GGA-PBEsol gives Y2SiSe (R-3m) a formation energy of -1.4 eV/atom. BEEF-vdW gives Hf$_{2}$RuAl$_{3}$ (P6$_{3}$/mmc) (remark: doubtful: it includes the strain energy of another functional's geometry) a formation energy of -0.6 eV/atom. PET-MAD-S 1.6 (machine-learned potential) predicts that Sc$_{4}$AgZn (P4/mmm) has a formation energy of -0.2 eV/atom. PET-MAD-S 1.6 (machine-learned potential) predicts that Zr$_{4}$Rh$_{4}$In$_{3}$Ga (Imm2) has a formation energy of -0.6 eV/atom.